Computed values

| Compound | Symmetry | Case | Functional | Remark | Result |
|---|---|---|---|---|---|
| MgCdZnO$_3$ | P3m1 | - | HSE06@PBE | - | calculated energy gap 2.72 eV |
| TaMoN$_2$ | P4/mmm | - | DFT-PBE | doubtful | average DOS within approximately ±0.2 eV of the Fermi level 0.569 states/eV per atom; mean magnitude of the group velocity on the Fermi surface 5.926 10⁵ m/s |
| ordered Sn$_{1.5}$Si$_{3.5}$C | P3m1 | - | PET-OMAD-S (machine-learned potential) | without LO-TO splitting | top zone-centre optical mode 775 cm⁻¹ |
| Co3NiSi8 | C2/m | -0.5% biaxial strain in the (001) plane | DFT-PBEsol | - | maximum first-shell bond length around nickel 2.334 Å; strain perpendicular to the (001) plane 0.534 % |
| K$_2$PbCuCl$_6$ | Fm$\bar{3}$m | - | DFT-r2SCAN | doubtful | average DOS within approximately ±0.2 eV of the Fermi level 0.184 states/eV per atom |
| Mo$_2$V$_2$S$_7$Te | P3m1 | +2% (0001) biaxial strain, out-of-plane dimension fixed | PBE+D3(BJ) | - | average DOS within approximately ±0.4 eV of the Fermi level 0.348 states/eV per atom; spin polarization near the Fermi level -27.84 %; highest spin magnetic moment among all atomic sites 0.790 Bohr magnetons; strain energy 9.792 meV per atom; half-trace of the in-plane stress tensor (compression negative) 4.485 GPa |
| Fe$_{15}$Co | Pm$\bar{3}$m | under uniaxial strain of +1% in the [001] direction | DFT-PBEsol | - | average volume per atom 11.0 Å³ per atom |
| RuCo$_3$Si$_8$ | C2/m | - | PET-OMat-S (machine-learned potential) | without LO-TO splitting | top zone-centre optical mode 355 cm⁻¹ |
| TmGdMnB2 | Pnma | - | PBE+U | - | average volume per atom 17.3 Å³ per atom |
| WSeTe | - | two-dimensional (2D) nanosheet | DFT-PBE | without LO-TO splitting | top zone-centre optical mode 273 cm⁻¹ |
| Pb$_3$CdSn$_2$Se$_6$ | Cmmm | keeping the Pb$_3$CdSn$_2$S$_6$ lattice | WC | doubtful | average DOS within approximately ±0.4 eV of the Fermi level 0.093 states/eV per atom |
| WMo₂ReS₈ | Pmm2 | - | GFN1-xTB (tight binding) | doubtful: it relaxed to a cell whose proportions differ from the given one's by over 8% | average DOS within approximately ±0.4 eV of the Fermi level 0.234 states/eV per atom; VRH shear modulus G 22.82 GPa; E$_{Hill}$ 59.99 GPa; Voigt-Reuss-Hill Poisson ratio ν$_{VRH}$ 0.315 |
| TiNb$_3$C$_2$N$_2$ | P3m1 | (0001)-plane biaxial strain: +1% | DFT-r2SCAN | - | average volume per atom 11.2 Å³ per atom |
| Co$_3$Fe | C2/m | (001)-plane biaxial strain: -1.2% | SevenNet-0 (machine-learned potential) | - | strain energy 1.716 meV per atom; half-trace of the in-plane stress tensor (compression negative) -2.095 GPa |
| ordered Ga$_{0.8}$Al$_{0.2}$P | Cm | (001)-plane biaxial strain: +2% | SevenNet-0 (machine-learned potential) | - | average volume per atom 21.3 Å³ per atom |
| CdMg$_2$ZnS$_3$Se | Cm | - | PBEsol+D3(BJ) | - | effective mass of electrons 0.19 m0 |